Calculated properties

At the r2SCAN-D4//ωB97X-D3(BJ) level, the gas-phase dissociative electron attachment e⁻ + SeCl(NHtBu) → SeCl⁻ + NHtBu (remark: not checked against measurements) shows a 0 K thermochemical threshold energy of 0.09 eV.
At the LDA level, Hf0.25Zr0.75O2 + 3.12 at.% Ca (cation basis), orthorhombic Pbca, antipolar, with 1.56% of O sites empty to balance the dopant charge (zero stress, one Zr24Hf7CaO63 special quasirandom structure (SQS)) (remark: not checked against measurements) shows a short lattice constant of the pseudocubic cell of 4.982 Å, a middle pseudocubic lattice parameter of 5.045 Å and a largest pseudocubic lattice parameter of 5.206 Å.
According to r2SCAN+rVV10, the reaction O-H* + Si2Cl6 → O-Si(SiCl3)Cl2* + HCl (first ligand exchange; SiCl3 = trichlorosilyl) on amorphous HfO2 with 6.7 × 10¹⁴ OH groups/cm² (1.19 nm² supercell) (remark: one patch of a glass that a learned potential made; other bonds change too; the saddle covers only part of the step; charges from the smooth valence density) has a Bader charge QB (reacting O, TS) of -1.48 e, a Bader charge QB (reacting H, TS) of 0.68 e, a Bader charge QB (reacting Si, TS) of 2.17 e and a Bader charge QB (reacting Cl, TS) of -0.72 e.
At the r2SCAN level, a Ga atom (bonded to 4 O; 3.10 Å from the defect) at interstitial H (charge -1; as H on metal; nearest metals Ga at 1.6 Å, In at 2.0 Å, Zn at 3.0 Å, Ga at 3.1 Å and In at 3.5 Å) in amorphous In-Ga-Zn oxide (In:Ga:Zn = 2:3:1) (remark: such values missed their lab check; a learned potential made the glass; usually not the lowest form at this charge; includes a lasting rearrangement of the glass) shows a ⁷¹Ga quadrupolar coupling constant C_Q of 11.3 MHz and an EFG asymmetry parameter η of 0.37.